First-principles data

At the PBE level, GeHf2O6 (C222) ((100) biaxial strain, ε = +1.5%) shows an E_strain of 2.409 meV per atom and an average in-plane stress (tensile positive) of 1.242 GPa.
At the PET-MAD-S 1.6 (machine-learned potential) level, Ti2InC MAX phase (under uniaxial strain of +0.75% in the [11-20] direction) shows an E_strain of 0.575 meV per atom and a uniaxial stress (+ tensile, − compressive) of 1.680 GPa.
According to PET-MAD-S 1.6 (machine-learned potential), cubic PdSe2 ((111) biaxial strain, ε = +0.8%) has an E_strain of 0.843 meV per atom and an average in-plane stress (tensile positive) of 0.823 GPa.
At the EAM (force field) level, Co3Al (P-3m1) (under uniaxial strain of -3% in the [11-20] direction) shows an E_strain of 2.493 meV per atom and a uniaxial stress (+ tensile, − compressive) of -3.075 GPa.
According to PET-OMAD-S (machine-learned potential), W4Mo3 (Fmm2) ((001) biaxial strain, ε = -1.5%) has an E_strain of 9.741 meV per atom and an average in-plane stress (tensile positive) of -6.875 GPa.
At the PBEsol level, ordered Na0.5Li0.5AlO2 (C2/m) (+2.4% shear, axes [001] and [010]) shows an E_strain of 2.154 meV per atom and a tangential stress of 3.245 GPa.
At the MACE-MPA-0 (machine-learned potential) level, CeLaZn4 (Imm2) ((001) biaxial strain, ε = -1.5%) shows an E_strain of 2.084 meV per atom and an average in-plane stress (tensile positive) of -1.030 GPa.
At the Tersoff (force field) level, ordered Si0.5Ge0.5 (P63mc) ((11-20) biaxial strain, ε = -4.5%) shows an E_strain of 53.07 meV per atom and an average in-plane stress (tensile positive) of -9.299 GPa.
At the PBEsol level, a two-dimensional structure of TiSnS4 (ε_biax = +2.4% in plane) shows an E_strain of 9.526 meV per atom and an avg. in-plane σ2D (tension > 0) of 1.891 N/m.
At the PBEsol level, TlTaS3 (Pnma) (under uniaxial strain of +0.75% in the [100] direction) shows an E_strain of 0.051 meV per atom and a uniaxial stress (+ tensile, − compressive) of 0.158 GPa.
According to GFN1-xTB (tight binding), 2H-WSe2 (P63/mmc) (-3% biaxial strain in the (0001) plane, other dimensions held) has an E_strain of 23.10 meV per atom and an average in-plane stress (tensile positive) of -6.935 GPa.
At the PBE+D3(BJ) level, 3R-MoS2 ((0001) biaxial strain, ε = -1%) shows an E_strain of 3.310 meV per atom and an average in-plane stress (tensile positive) of -2.932 GPa.